First-principles data

KBaHg6 (P-6m2, No. 187) by r2SCAN => B_0 25 GPa
La3BiO6 (R-3, No. 148) by r2SCAN => B_0 120 GPa